Crystal	Case	Functional	Remark	Result
bare monoclinic HfO2(001)	etch step CH3F(g) → CH3 (on 1 O) + F (on 2 Hf) (CH3F breaking its C-F bond), 1.06 nm² cell	transition-state theory on r2SCAN+rVV10	not checked against measurements; the surface is metastable, as it has a lower form	log10 of the reaction rate per free site (s⁻¹) from the gas at 1 Torr and 250 °C -1.1; log10 of the reaction rate per free site (s⁻¹) from the gas at 1 Torr and 600 °C 0.3; lg(k/s⁻¹) at 25 °C, reactant already adsorbed -7.2; lg(k/s⁻¹) at 250 °C, reactant already adsorbed 1.2; lg(k/s⁻¹) at 600 °C, reactant already adsorbed 5.7
a-InGaZnO (In:Ga:Zn = 5:1:3)	In atom (bonded to 6 O at 2.10 to 2.44 Å), defect-free quenched configuration #2	r2SCAN with semicore states	such values missed their lab check, which had only other elements; a learned potential made the glass	indium-115 quadrupolar coupling C_Q 127 MHz